First-principles data

| Compound | Symmetry | System | Functional | ¹¹B quadrupolar coupling constant C_Q [MHz] | Asymmetry parameter of the electric-field-gradient (EFG) tensor | Spin-up minus spin-down electron count in the atom's Voronoi cell [electrons] | PAW-sphere s spin population of the atom [electrons] | p-orbital spin population in the atom's PAW sphere [electrons] |
|---|---|---|---|---|---|---|---|---|
| BN | F-43m | Mg on B's site, charge 0, spin 1/2, about C3v symmetry, nucleus: B with 4 N at 1.53 to 1.57 Å, 1.53 Å from the atom with the most spin, mean of 3 alike | HSE06 hybrid DFT | 0.41 | 0.29 | -0.005 | -0.004 | -0.008 |